{"formula": "La6Pb3O2", "sg": "I4/mmm", "xc": "HSE06", "lowest q = 0 optical phonon frequency ν_opt (minus sign if imaginary) [cm^-1]": 37.83}
{"formula": "monoclinic GaScIn2N4", "sg": "Cm", "xc": "HSE06", "volume [A^3/atom]": 11.4}